First-principles data

Q: What does ωB97M(2) with measured sublimation enthalpies give for the reaction Ni(dmap)2(g) + 1/2 [Al(N(CH3)2)3]2(g) → Ni(s) + Al(N(CH3)2)2(dmap)(g) + Hdmap(g) + CH3NCH2(g) (Hdmap: 1-dimethylamino-2-propanol, dmap: 1-dimethylamino-2-propoxide) (remark: the same calculation in ωB97M-V missed its lab check)?
A: The reaction enthalpy at 298 K is 0.83 eV.

Task: estimate the ωB97M-V with measured sublimation enthalpies result for the reaction CoCp2(g) + 1/3 (CH3)2NNH2(g) → Co(s) + 2 CpH(g) + 2/3 HCN(g) (remark: this method missed its lab check).
Answer: reaction enthalpy at 298 K -0.06 eV

Task: estimate the ωB97M-V with measured sublimation enthalpies result for the reaction Ir(C2H4)2Cp(g) + 5/2 CH3OH(g) → Ir(s) + 9/2 C2H4(g) + 5/2 HCHO(g) (remark: this method missed its lab check).
Answer: reaction enthalpy at 298 K 2.52 eV

Q: What does CCSD(T) with measured sublimation enthalpies give for W(CH₃)₆ (g) + 6 HCOOH (g) = W (s) + 12 CO (g) + 15 H₂ (g)?
A: The reaction enthalpy at 298 K is 6.82 eV.